We ran r2SCAN on an O atom (bonded to 1 In, 1 Ga and 1 Zn; to 1 Ga and 2 Zn without the defect; 3.01 Å from the defect) at interstitial H (charge -1; as H on metal; nearest metals Zn at 1.6 Å, Zn at 1.7 Å, Ga at 3.7 Å, In at 3.8 Å and Zn at 3.9 Å) in amorphous InGaZnO4 with a low mass density of 4.75 g cm⁻³ (remark: such values missed their lab check; a learned potential made the glass; usually not the lowest form at this charge; includes a lasting rearrangement of the glass; the sign means little, as η is near 1) and found that its electric quadrupole coupling constant C_Q of the O-17 nucleus is -4.14 MHz and its EFG asymmetry parameter η is 0.92.